Simulation summary

Task: estimate the r2SCAN+rVV10 result for monoclinic TaO2(CNO) [C2/m].
Answer: ΔE_f -1.3 eV atom⁻¹

Task: estimate the r2SCAN+rVV10 result for tetragonal YCu2Si2 [I4/mmm].
Answer: ΔE_f -0.6 eV atom⁻¹

Q: What does DFT (r2SCAN) give for monoclinic Rh2In9 [P2_1/c]?
A: The ΔE_f is -0.3 eV atom⁻¹.

Task: estimate the DFT (r2SCAN) result for rhombohedral RhBe3Zn2 [R-3m].
Answer: ΔE_f -0.3 eV atom⁻¹

Task: estimate the r2SCAN+rVV10 result for rhombohedral RbLa(CN2)2 [R-3m].
Answer: ΔE_f -0.8 eV atom⁻¹

Task: estimate the DFT (r2SCAN) result for trigonal KNaTeO3 [P-3].
Answer: ΔE_f -1.6 eV atom⁻¹

Task: estimate the r2SCAN+rVV10 result for cubic ZrSi [Fm-3m].
Answer: ΔE_f -0.8 eV atom⁻¹
Experiment gives ZrSi (phase not stated) a formation enthalpy of -147.8 kJ/mol.

Q: What does vdW-DF3-opt2 give for GaGe4SCl [R3m]?
A: The ΔE_f is -0.3 eV atom⁻¹.